Simulation summary

With DFT-r2SCAN, we obtain for neutral In on the Sb site (In_Sb) (next to 3 B) in InB4Sb5 in Cm (30-site supercell) an average DOS within approximately ±0.4 eV of the Fermi level of 0.151 states/eV per atom. With DFT-r2SCAN, we obtain for S substituting for B (S_B) in Ti4BN2 in Cmcm (substitution level 1/6) an average DOS within approximately ±0.4 eV of the Fermi level of 0.407 states/eV per atom.